Simulation summary

magnesium silicon nitride (MgSiN2) (R-3m); PBE+D3(BJ) (remark: doubtful: it includes the strain energy of another functional's geometry); energy difference ΔE with respect to the Pna21 phase 198.7 meV atom⁻¹
GaBP2 (R3m); PBEsol; density ρ 3.786 g/cc; nearest-neighbor distance averaged over all atoms 2.068 angstrom; lattice parameter along the a axis 3.509 angstrom; c-axis length 17.58 angstrom; mean Ga-site bond distance (CN = 4) 2.269 angstrom
D03 Fe3Ni, at 12 GPa; PBEsol; mean Fermi velocity ⟨v_F⟩ 1.845 10⁵ m/s; spin polarization near E_F -56.02 %; maximum local spin moment 2.549 μ_B
Rb3ScCl6 (Fm-3m); r2SCAN; calculated lowest direct bandgap 4.639 eV